Simulation summary

Ge9Si2Sn in Cm, #8 | DFT (PBEsol) | cell volume per atom 23.2 Å^3/atom
4H-silver in P63/mmc, #194, started as P63/mmc | DFT (PBE) (remark: doubtful) | average electron speed at the Fermi level 13.64 10⁵ m/s